DFT results

| compound | space group | functional | remark | mixing energy relative to Al and Ga in the Fm3̄m structure [meV atom⁻¹] |
|---|---|---|---|---|
| Ga₃Al | Pm3̄m, #221 | revPBE | doubtful: it includes the strain energy of another functional's geometry | 38.88 |